Computed values

formula  case  functional  remark  onset of the O K-edge absorption (where the cross-section reaches 0.25 Mb) [eV]  centroid of the O K-edge absorption (over 528 to 548 eV) [eV]  peak energy of the O K-edge absorption (1st of 2 peaks) [eV]  peak energy of the O K-edge absorption (2nd of 2 peaks) [eV]
low-density a-InGaZnO₄ (ρ = 4.75 g/cm³)  O atom (of a hydroxyl; neighbours Zn at 2.21 Å (which has 4 O), In at 2.26 Å (6 O), In at 2.43 Å (6 O); H at 0.973 Å; 0.97 Å from the defect) at interstitial H (charge +1; as a hydroxyl; nearest metals Zn at 2.6 Å, In at 2.6 Å, In at 2.7 Å, Ga at 3.3 Å and Ga at 3.6 Å), broadening of 1 eV, energy axis shifted so the ZnO peak matches experiment  r2SCAN with half a core hole  such values missed their lab check; a learned potential made the glass; includes a lasting rearrangement of the glass  533.29  539.36  537.8  543.7